First-principles data

Calculations on BaSi4O9 (P321) with DFT (r2SCAN) yield a mass-specific isochoric heat capacity at 298 K of 0.545 J/(g K). Calculations on NiCs2O2 (I4/mmm) with hybrid DFT (HSE06) yield an ε_∞ of 3.05, a refractive index n of 1.75, a double refraction of 0.168, a R (below E_g) of 0.074 and an α_e of 12.3 Å³ per formula unit.